K₂PbMoWO₈ in R3m / PBEsol / calculated VBM–CBM gap 3.5 eV
NbMoS₃Se in Cm, Bi_Se center (next to 3 Mo), 1 in every 6 substituted / r2SCAN+rVV10 (remark: doubtful) / net spin magnetisation per cell 2.384 μB
2H-MoSSe in P6₃mc / LDA / electron band mass 0.58 mₑ
MgAg8In2 in C2/m, (100) surface, 7.2 Å film / SevenNet-0 (machine-learned potential) / surface formation energy 0.6 J/m²